Calculated properties

Formula  Symmetry  System  Method  Remark  Result
InGa₃AlAs₂Sb₃  Cm  at 4.5 GPa  r²SCAN  -  theoretical smallest direct gap 0.932 eV
chalcopyrite BeSiP₂  -  -  MS0  -  V/N 16.6 Å³/atom
MgNiO2  I41/amd  -  r²SCAN  not the ground state  E_form -2.05 eV atom⁻¹
Zr₃N₄  C2/m  -  AM05  doubtful: it includes the strain energy of another functional's geometry  E_form -1.84 eV atom⁻¹
TiMoS₃Se  P3m1  +2.25% strain along the [11-20] axis, no transverse cell relaxation  r2SCAN+rVV10  -  density of electronic states g(E) within roughly 0.2 eV on either side of the Fermi level 0.376 states/eV per atom
YCuSnSe2S  Cc  +1.2% biaxial strain in the (100) plane  r2SCAN+rVV10  -  strain-induced change in total energy 2.031 meV atom⁻¹; mean in-plane stress σ∥ (positive = tensile) 1.127 GPa
Sn₂Bi₂S₅  Cm  -  N12  -  theoretical band gap 0.35 eV
Rb₂AgRhH₆  P-3m1  -  WC  -  E_form -0.35 eV atom⁻¹
Ga4AlP2As3  R3m  -  HISS  -  theoretical band gap 2.21 eV
Cs2SnH6  P-3m1  -  r2SCAN+SOC  doubtful  mh* (harmonic average over directions) 1.159 m0
ZnAlAsS  R3m  -  PET-OMAD-S (machine-learned potential)  -  lowest q = 0 optical phonon frequency ν_opt (minus sign if imaginary) 66.48 cm⁻¹; average κL at room temperature 17.08 W/(m K); phonon thermal conductivity perpendicular to the c-axis at room temperature 16.96 W/(m K); κph ∥ c at room temperature 17.34 W/(m K); direction-averaged lattice contribution to the thermal conductivity at room temperature with every element isotopically pure 17.62 W/(m K)
CaPbTi₂O₆  P4mm  -  LDA  -  V/N 11.6 Å³/atom
K₂AlH₅  P4/mmm  -  r2SCAN+D3(BJ)  -  theoretical band gap 2.75 eV
SrCaLi₂HfSe₅  Cm  -  HSE06  -  average distance d_avg from Sr to the 7 nearest atoms 3.164 angstrom; average distance d_avg from Ca to the 7 nearest atoms 3.076 angstrom
Ga2AlSb3  C2221  -  DD-RSH-CAM  -  theoretical smallest direct gap 1.092 eV
Al₄P₃As  P-4m2  +2% biaxial strain in (001), no Poisson relaxation  MACE-MPA-0 (machine-learned potential)  without LO-TO splitting  top zone-centre optical mode 430 cm⁻¹